Calculated properties

When cubic RuRhAl2(110) in Fm-3m (t_film = 8.4 Å) is calculated with r2SCAN, the E_vac − E_F is 4.72 eV.
We ran HSE06 on monoclinic Mg3SbAs5 in Cc and found that its calculated energy gap is 0.31 eV.
We ran DD-RSH-CAM on germanium substituting for tellurium (Ge_Te) in NiAs-type magnesium telluride in P63/mmc (doped with 4.17% germanium) and found that its calculated maximum gap around the Fermi energy is 1.043 eV, its calculated energy gap between occupied and unoccupied states is 1.043 eV, its total spin magnetic moment of the cell is 2 Bohr magnetons and its maximum spin magnetic moment on a single atom is 0.724 Bohr magnetons. Measurements on undoped MgTe (phase not stated) find a band gap of 3.49 eV.
When a neutral indium vacancy (V_In) (site 2 of 3) in monoclinic In3Ga5N8 in Pm (32 atoms per supercell, pure elements as reference) is calculated with HSE06, the formation energy E_f is 6.01 eV.
When the (010) surface of Ti2WCo3Ge3 in Amm2 (15.7 Å film) is calculated with HSEsol, the net spin moment is 0.44 μB/atom.
We ran r2SCAN on rhombohedral YBiC3N6 in R3c and found that its formation energy referenced to the R-3c phases of Y2C3N6 and Bi2C3N6 is -3.470 meV/atom.
We ran HSE06 on antimony substituting for calcium (Sb_Ca) in rhombohedral CaRhF6 in R-3 (1 in every 4 substituted) (remark: doubtful) and found that its calculated maximum gap around the Fermi energy is 1.744 eV, its calculated energy gap between occupied and unoccupied states is 0.000 eV, its total spin magnetic moment of the cell is 1 Bohr magnetons and its maximum spin magnetic moment on a single atom is 0.800 Bohr magnetons.
We ran DSH on a neutral Mg vacancy (site 1 of 2) in Mg3ZnO4 in C2/c (32-atom cell) and found that its total spin magnetic moment of the cell is 2 Bohr magnetons.
When a neutral antimony vacancy (V_Sb) in monoclinic Sc6Sb2As3Te in C2/m (36 atoms per supercell, pure elements as reference) is calculated with PBEsol, the formation energy E_f is 2.68 eV.
We ran HSE06 on chalcopyrite CuGaSe2 in I-42d and found that its Voigt–Reuss–Hill shear modulus is 31.09 GPa, its Young's modulus (Voigt–Reuss–Hill average) is 80.50 GPa, its elastic constant C11 is 90.03 GPa, its elastic constant C12 is 50.68 GPa, its elastic constant C13 is 53.39 GPa and its elastic constant C33 is 93.48 GPa.
When monoclinic Hf3CdHg2Ga6 in C2/m is calculated with LDA, the calculated energy gap is 0.00 eV.
We ran HSE06 on Ga4AlBN4BiSb in Cm (remark: doubtful: it includes the strain energy of another functional's geometry) and found that its formation energy from the elements is 0.03 eV per atom.
When silver substituting for molybdenum (Ag_Mo) in orthorhombic molybdenum diphosphide in Cmc21 (doped with 12.5% silver) is calculated with r2SCAN, the near-Fermi-level density of states (DOS, window half-width ≈ 0.4 eV) is 0.264 states/eV per atom.
When the (101) surface of Ti3FeIr2 in P4/mmm (14.0 Å film) is calculated with HSE06, the E_vac − E_F is 3.58 eV.
We ran HSE06 on Sc substituting for Ti in TiWCoPt in Pmmm (1 in 8) and found that its substitution energy E_sub is 0.75 eV.
We ran BEEF-vdW on orthorhombic Ta5W(010) in Cmmm (t_film = 6.9 Å) and found that its near-Fermi-level density of states (DOS, window half-width ≈ 0.2 eV) is 1.249 states/eV per atom.
When neutral interstitial sulfur (S_i) in monoclinic Pb4SnS5 in C2/m (30 atoms per supercell, pure elements as reference) is calculated with LAK (remark: doubtful: it includes the strain energy of another functional's geometry), the formation energy E_f is 1.74 eV.
We ran PBEsol+DMFT on orthorhombic LiMnZrS4 in Imma and found that its calculated energy gap is 0.00 eV.
We ran r2SCAN on a nanosheet of germanium(II) oxide and found that its calculated maximum gap around the Fermi energy is 3.195 eV and its calculated energy gap between occupied and unoccupied states is 3.195 eV.
When monoclinic MnMo5Ru2C4N4 in Cm (middle pair) is calculated with SCAN+rVV10 (remark: doubtful: it includes the strain energy of another functional's geometry), the pair association energy (negative favors association) is -0.702 eV.
When Pt substituting for Cu in SrCu2O2 in I41/amd (1 in 12) is calculated with PBEsol (remark: doubtful), the total spin magnetic moment of the cell is 0.456 Bohr magnetons and the maximum spin magnetic moment on a single atom is 0.101 Bohr magnetons.
We ran PBEsol on tetragonal ScCo2Sn in P4/mmm and found that its net spin moment is 0.20 μB/atom. As measured, ScCo2Sn (Fm-3m) has a saturation moment per atom of 0.255 μB (at 4.2 or 5 K).
When the (100) surface of ScNi2Al2 in P4/nmm (7.6 Å film) is calculated with HSE12s, the E_vac − E_F is 4.11 eV.
We ran PBEsol on cubic Rb2MgCdF6(110) in Fm-3m (t_film = 6.0 Å) and found that its electron affinity is 3.71 eV.